Simulation summary

With r2SCAN on HSE06 geometries, we obtain for a complex of a vanadium atom occupying a Si lattice site and an interstitial H atom in 4H-SiC (4H polytype, charge -1, spin 1/2, on the hexagonal site of Si, about Cs symmetry, nucleus: V with 1 H at 1.66 Å and 4 C at 1.97 to 2.07 Å, part of the defect and with the most spin) (remark: not checked against measurements; the sign means little, as η is near 1) a quadrupole coupling eQVzz/h of ⁵¹V of 9.66 MHz.
Calculations on a complex of a substitutional Au dopant and an interstitial vanadium atom in Si-I (charge -1, spin 3/2, about C3v symmetry, nucleus: V with 9 Si at 2.49 to 2.72 Å and 1 Au at 2.61 Å, part of the defect and with the most spin) with DD-PBE0 on HSE06 geometries (remark: not checked against measurements; sensitive to the k-mesh) yield a quadrupole coupling eQVzz/h of ⁵¹V of 1.17 MHz.